Simulation summary

Crystal & Case & Method & Remark & Core-level Ga 2p binding-energy shift (relative to its element's mean in the defect-free film) [eV] \\
\hline
amorphous Ga$_{2}$O$_{3}$ & Ga atom (neighbours O at 1.90, 1.93, 1.99, 2.04, 2.07 and 2.20 Å; nearest metal Ga at 2.80 Å), defect-free, quenched sample 4 & HSE06 ΔSCF on r2SCAN geometries & not checked against measurements; a learned potential made the glass & -0.10 \\
amorphous InGaZnO4 of low density (5.53 g/cm³) & Ga atom (neighbours O at 1.81, 1.84, 1.86 and 1.87 Å; nearest metal Zn at 2.88 Å), defect-free, quenched sample 4 & HSE06 ΔSCF on r2SCAN geometries & not checked against measurements; a learned potential made the glass & -0.35 \\